Calculated properties

Q: What does transition-state theory on rev-vdW-DF2//r²SCAN+rVV10 (no better than guessing on published processes) give for the initial uptake of (1-ethyl-1,4-cyclohexadiene)(ethylbenzene)ruthenium with no inhibitor on Si(100)-(2×1):H with one H per dimer atom versus amorphous SiO2 with 4.1 OH nm⁻² (under 10 Pa of precursor) (remark: this method missed its lab check on sticking probabilities; first steps on ideal surfaces, not a film's selectivity; one patch of a glass that a learned potential made; the limits are for a further step that takes 1 s or no time; the reference surface relaxed to a lower form; the slab has a lower form; this approach missed its lab check on selectivity; uptake on H-terminated Si is rough; uptake on SiO2 is rough)?
A: The lower-limit uptake-rate ratio of hydrogen-passivated silicon to SiO2 at 150 °C (log10 scale) is -6.7, the lower-limit uptake-rate ratio of hydrogen-passivated silicon to SiO2 at 250 °C (log10 scale) is -5.9, the lower-limit uptake-rate ratio of hydrogen-passivated silicon to SiO2 at 350 °C (log10 scale) is -5.3, the log₁₀ of the H-terminated Si to SiO2 uptake-rate ratio at 150 °C (upper limit) is -0.6, the log₁₀ of the H-terminated Si to SiO2 uptake-rate ratio at 250 °C (upper limit) is 1.9 and the log₁₀ of the H-terminated Si to SiO2 uptake-rate ratio at 350 °C (upper limit) is 1.9.